Simulation summary

vdW-DF-cx gives a (11-20)-oriented LiBC surface in P6_3/mmc (film thickness 4.1 Å) a valence band maximum below the vacuum level of 3.99 eV. HSE06 predicts that La2Y2PtCu3 intermetallic in Pmm2 has a theoretical energy gap of 0.00 eV. HSE03 gives ordered CaRhSi0.5Ge0.5N in P2_1/m an average DOS within approximately ±0.4 eV of the Fermi level of 0.157 states/eV per atom. rev-vdW-DF2 gives a sheet of Hf3TiS4Se4 in Cm (2 layers) an electron affinity (EA) of 5.58 eV. PBEsol predicts that the (110) surface plane of Fe4Rh5Zn intermetallic in P4/mmm (film thickness 4.2 Å) has an average DOS within approximately ±0.2 eV of the Fermi level of 0.893 states/eV per atom, a spin polarization P close to the Fermi level of -18.84 % and a largest local spin magnetic moment μ_spin of 3.253 Bohr magnetons. PBEsol predicts that neutral antisite Se on the Sb sublattice (6-fold site) in a sheet of BiSb2GaSe6 (20-site supercell) has a distance between the outermost atomic planes of 7.463 angstrom, an average nearest-neighbor outward relaxation at the defect site of 0.073 angstrom and a max. displacement of host atoms of 0.392 angstrom. PBEsol predicts that the neutral Ga vacancy (4-fold site) in ordered CaIn0.5Ga1.5Al2 in P-4m2 (relative to the pure elements, supercell of 40 atoms) has an energy of formation of 0.68 eV. HSE06 predicts that In substituting for Cd in ordered Cd0.8Hg0.2Se0.2Te0.8 in I-4 (25% In substitution) has a theoretical widest DOS gap near the Fermi level EF of 0.557 eV and a theoretical highest occupied to lowest unoccupied eigenvalue gap of 0.000 eV. MN15 gives LiThNSe in R-3m a theoretical widest DOS gap near the Fermi level EF of 4.120 eV and a theoretical highest occupied to lowest unoccupied eigenvalue gap of 4.120 eV. r2SCAN predicts that the (11-20) surface plane of strontium ruthenium germanide SrRuGe3 in P6_3/mmc (film thickness 12.3 Å) has an average DOS within approximately ±0.4 eV of the Fermi level of 0.444 states/eV per atom. SevenNet-0 (machine-learned potential) gives the (100) surface of AgZn2GaO4 in I-42m (4.8 Å film) a surface energy per unit area of 1.00 J m-2. PET-MAD-S 1.6 (machine-learned potential) gives Nb6WMo5 intermetallic in Immm a lowest Γ-point phonon frequency excluding acoustic modes (imaginary reported as negative) of 106.7 cm-1. HSE06 predicts that a neutral W interstitial in ordered W0.75Mo0.25Se0.5Te1.5 in P3m1 (relative to the pure elements, supercell of 36 atoms) (remark: doubtful: it includes the strain energy of another functional's geometry) has an energy of formation of 3.76 eV. optB88-vdW gives Mg substituting for Sr in strontium oxide SrO2 in Cmcm (25% Mg substitution) a theoretical widest DOS gap near the Fermi level EF of 2.523 eV and a theoretical highest occupied to lowest unoccupied eigenvalue gap of 2.523 eV. MACE-MPA-0 (machine-learned potential) gives a neutral H interstitial in Yb4As3 in I-43d (28-atom cell, Yb-rich) an energy of formation of 0.84 eV. DD-r2SCANH gives ordered Ga0.375Al0.625As in Pmm2 a theoretical widest DOS gap near the Fermi level EF of 2.251 eV and a theoretical highest occupied to lowest unoccupied eigenvalue gap of 2.251 eV. HSE06 gives the (010) surface plane of niobium titanium vanadium oxide Nb2TiVO8 in Cmmm (film thickness 10.0 Å) a largest local spin magnetic moment μ_spin of 1.847 Bohr magnetons. r2SCAN gives Ga substituting for Al in manganese aluminum fluoride MnAlF5 in Cmcm (substitution level 1/6) a total magnetization of the cell of 30 Bohr magnetons and a largest local spin magnetic moment μ_spin of 4.368 Bohr magnetons. PBEsol predicts that ordered In0.2Ga0.8P in R3m has an orientationally averaged effective hole mass (harmonic average) of 0.250 mₑ. PBEsol predicts that the (110) surface plane of Mg4IrCu intermetallic in P4/mmm (film thickness 9.1 Å) has an electron work function of 4.08 eV. r2SCAN gives Mn substituting for vanadium in tetragonal scheelite BiVO4 (substitution level 1/4) a theoretical widest DOS gap near the Fermi level EF of 1.482 eV and a theoretical highest occupied to lowest unoccupied eigenvalue gap of 1.482 eV. PBEsol gives Ag substituting for Rh in Sc3Rh2In3 intermetallic in P-62m (substitution level 1/6) an average DOS within approximately ±0.4 eV of the Fermi level of 0.599 states/eV per atom. HSE06 predicts that neutral antisite La on the Mg sublattice (14-fold site) in Mg3La4Ag intermetallic in P4/mmm (32-site supercell) has an average DOS within approximately ±0.4 eV of the Fermi level of 0.827 states/eV per atom. HSEsol gives the (110) surface plane of Y8FeGa2 intermetallic in C2/m (film thickness 14.3 Å) an average DOS within approximately ±0.2 eV of the Fermi level of 0.767 states/eV per atom.